HSE12 gives the YLaBC$_2$(100) surface (space group I4mm) (5.6 Å film) (remark: doubtful: the cell's symmetry or starting geometry may have kept it from a lower structure) a WF of 3.9 eV.